DFT results

According to GGA-PBEsol, NaSc2BiO6 in R3 has an incompressibility of 121 GPa.
At the PBEsol+DMFT level, NbAs in P6̄m2 shows a largest persistent d-electron local moment in the paramagnet of 0.061 Bohr magnetons, a largest instantaneous d-shell magnetic moment of 1.728 Bohr magnetons and an effective mass enhancement of 1.101.